Simulation summary

r2SCAN with HSE06 band edges predicts that the interface between SrGe and AlN(000-1) (remark: this method failed its lab check) has an electron barrier of 3.40 eV and a hole barrier of 2.21 eV.